DFT results

Calculations on SbVTe$_4$ (Pmn2$_1$) ((001) in-plane biaxial strain of -3%) with r²SCAN+rVV10 yield a DOS within ~0.4 eV of E$_F$ of 0.629 states/eV per atom. With PBEsol, we obtain for NbAl5 (R-3c) (remark: doubtful: the average over energy may be far from the value at the Fermi level itself, and can even change the other way) a DOS within ~0.4 eV of E$_F$ of 0.296 states/eV per atom. Calculations on Ta5Nb5Ge6 (Cm) with PBEsol yield a DOS within ~0.4 eV of E$_F$ of 0.398 states/eV per atom. With PBEsol, we obtain for RbNi$_4$In$_6$ (P$\bar{6}$m2) (in the unit cell of RbAu$_4$In$_6$) a DOS within ~0.4 eV of E$_F$ of 0.704 states/eV per atom.